DFT results

We ran HSE06 ΔSCF on r2SCAN geometries on Al incorporated on the Zn sublattice in zinc-blende ZnS [F-43m] (charge +1, atom: S with 1 Al at 2.27 Å and 3 Zn at 2.40 Å, 2.3 Å from the defect) (remark: such values missed their lab check, which had only other elements) and found that its S 2p core-level shift (CLS) referenced to the ideal bulk crystal is 0.80 eV. When substitutional S paired with substitutional B in diamond-cubic Ge [Fd-3m] (at the measured lattice, charge +1, atom: S with 3 Ge at 2.43 Å and 1 B at 3.10 Å, part of the defect) is calculated with PBEsol ΔSCF on r2SCAN geometries (remark: such values missed their lab check, which had only other elements; one k-point can split like atoms by about 0.3 eV; less sure, as charge may have moved towards the hole), the S 2p core-level binding energy shift relative to substitutional S on the Ge site in charge state 0 is 0.48 eV. We ran r2SCAN ΔSCF on S on O's site next to interstitial Cu in monoclinic HfO2 [P21/c] (charge -1, on the O site with 3 Hf at 2.04 to 2.14 Å, atom: S with 4 Hf at 2.38 to 2.69 Å, 1 Cu at 2.49 Å and 7 O at 2.57 to 3.00 Å, part of the defect) (remark: such values missed their lab check, which had only other elements) and found that its S 2p core-level binding energy shift relative to substitutional S on the O site in charge state 0 is -0.23 eV, its initial-state S 2p binding-energy shift with respect to the S_O defect with charge 0 is 0.01 eV and its final-state component of the S 2p CLS (vs. S_O with q = 0) is -0.24 eV. We ran PBEsol ΔSCF on r2SCAN geometries on Ta incorporated on the Mo sublattice paired with F incorporated on the S sublattice in 2H-MoS2 (2H polytype, at the measured lattice, charge 0, atom: S with 2 Mo at 2.41 to 2.42 Å and 1 Ta at 2.43 Å, 2.4 Å from the defect) (remark: such values missed their lab check, which had only other elements) and found that its S 2p core-level shift (CLS) referenced to the ideal bulk crystal is -0.20 eV.